Computed values

| compound | case | theory | remark | transition level above valence band of diamond (+1/0) [eV] |
|---|---|---|---|---|
| C dangling bond (backed by three C) near the SiO2/diamond(111) interface | 0.9 Å into the diamond from interface 1 | TASK | one site in one model; one charge is only metastable; the same calculation in HSE06 failed its lab check on Si and SiC | -0.55 |